Computed values

When the reaction O-AlMeCl* + H2O → O-AlCl(OH)* + CH4 (co-reactant's ligand exchange; following O-H* + AlMe2Cl → O-AlMeCl* + CH4; the grafted Al is bonded to one O and one OH of the surface) on amorphous HfO2 surface with 6.7 OH groups per square nanometer (calculated in a cell of 1.19 square nanometers) is calculated with r²SCAN+rVV10 (remark: one patch of a glass that a learned potential made), the ZPE(TS) − ZPE(adsorbed reactants) is -0.10 eV, the zero-point vibrational energy (ZPVE) correction to the transition state energy with respect to the isolated reactants is 0.01 eV, the zero-point energy correction to the adsorption energy before reaction is 0.11 eV and the ZPE contribution to ΔE_rxn (separated products relative to separated reactants) is 0.07 eV.
When the band of the skeletal bend at CH bonded to two C and Ir (mixed with the skeletal bend at Ir bonded to two C and 9 Ir; bend of CH bonded to two C and Ir; the highest in wavenumber of 3 such; 2 modes per cell) at the reacting site before the step C5H5* + H* → CpH (earlier: CpH dissociates at a bond to H) on Ir(111) (clean) (cell covering 1.0 square nanometres) is calculated with r²SCAN+rVV10 (remark: not checked against measurements), the IR band intensity per simulation cell (electric field along the surface normal) is 0.6 km/mol.